* MgO (space group Fm-3m), Nb on Mg's site, charge +3: HSE06 (partly with r²SCAN force constants) + T-matrix (remark: not checked against measurements; the defect's scattering is probably a little low; a charged defect's resonance can depend on the cell's size) f_res,min from the phonon scattering phase shifts, sharp or broad resonance 5.1 THz
* wurtzite BeO (space group P63mc), interstitial Li, charge +1: r²SCAN + T-matrix (remark: not checked against measurements; the defect's scattering is probably a little low; a charged defect's resonance can depend on the cell's size) f_res,min from the phonon scattering phase shifts, sharp or broad resonance 13 THz
* Si, Ni_i, uncharged: PBEsol (partly with r²SCAN force constants) + T-matrix (remark: not checked against measurements; rough, as an atom is too loosely held to be harmonic) f_res,min from the phonon scattering phase shifts, sharp or broad resonance 1.6 THz
* zinc-blende SiC, Mg_i, q = +2: PBEsol (partly with r²SCAN force constants) + T-matrix (remark: not checked against measurements; the defect's scattering is probably a little low; a charged defect's resonance can depend on the cell's size) f_res,min from the phonon scattering phase shifts, sharp or broad resonance 12 THz
* AlN, Se_N, q = -1: r²SCAN + T-matrix (remark: not checked against measurements; the defect's scattering is probably a little low; a charged defect's resonance can depend on the cell's size) f_res,min from the phonon scattering phase shifts, sharp or broad resonance 4.3 THz
* α-Al2O3, Ta_Al, q = +2: PBEsol (partly with r²SCAN force constants) + T-matrix (remark: not checked against measurements; the defect's scattering is probably a little low; a charged defect's resonance can depend on the cell's size) f_res,min from the phonon scattering phase shifts, sharp or broad resonance 3.4 THz
* GaAs, Pt_i, uncharged: PBEsol (partly with r²SCAN force constants) + T-matrix (remark: not checked against measurements; rough, as an atom is too loosely held to be harmonic) f_res,min from the phonon scattering phase shifts, sharp or broad resonance 0.63 THz
* cubic BAs (space group F-43m), W_i, uncharged: PBEsol (partly with r²SCAN force constants) + T-matrix (remark: not checked against measurements; from a small supercell, whose images affect the defect strongly; the force constants are rough) f_res,min from the phonon scattering phase shifts, sharp or broad resonance 2.9 THz
* ZnInGaO4 (space group R3m), Na_In, ordered structure, -2 charge state: r²SCAN + T-matrix (remark: not checked against measurements; the defect's scattering is probably a little low; a charged defect's resonance can depend on the cell's size; the change in the bonds probably reaches beyond the atoms calculated; the real, disordered material conducts heat much less well) f_res,min from the phonon scattering phase shifts, sharp or broad resonance 3.6 THz
* zinc-blende AlP (space group F-43m), Sn on P's site, charge -1: HSE06 (partly with r²SCAN force constants) + T-matrix (remark: not checked against measurements; the defect's scattering is probably a little low; a charged defect's resonance can depend on the cell's size) f_res,min from the phonon scattering phase shifts, sharp or broad resonance 2.4 THz
* GaN, Mg_Ga, q = -1: PBEsol (partly with r²SCAN force constants) + T-matrix (remark: not checked against measurements; the defect's scattering is probably a little low; a charged defect's resonance can depend on the cell's size) f_res,min from the phonon scattering phase shifts, sharp or broad resonance 7.3 THz